DFT results

compound, symmetry, method, remark, result
Mo1 Ta1 V2 W2, Amm2, r2SCAN, -, crystal density 13.50 g/cm³; average nearest-neighbor distance ⟨dNN⟩ 2.636 angstrom; a-axis length 3.133 angstrom; lattice parameter b 4.479 angstrom; c lattice constant 13.09 angstrom; average first-shell bond length around the V site 2.802 angstrom
vanadium(IV) selenide, R-3m, rVV10, -, "crystal density 5.466 g/cm³; average nearest-neighbor distance ⟨dNN⟩ 2.518 angstrom; a-axis length 3.399 angstrom; c lattice constant 19.03 angstrom; ⟨dNN⟩ (V site, 6-fold coordination) 2.518 angstrom"
Fe4 Sc1 Ti1, F-43m, r2SCAN, doubtful, "crystal density 6.261 g/cm³; average nearest-neighbor distance ⟨dNN⟩ 2.597 angstrom; a-axis length 6.948 angstrom; ⟨dNN⟩ (Fe site, 6-fold coordination) 2.457 angstrom"
Ir1 P1 Te1, Pca2_1, r2SCAN, -, "crystal density 10.40 g/cm³; average nearest-neighbor distance ⟨dNN⟩ 2.429 angstrom; a-axis length 6.065 angstrom; lattice parameter b 6.101 angstrom; c lattice constant 6.056 angstrom; ⟨dNN⟩ (P site, 4-fold coordination) 2.427 angstrom"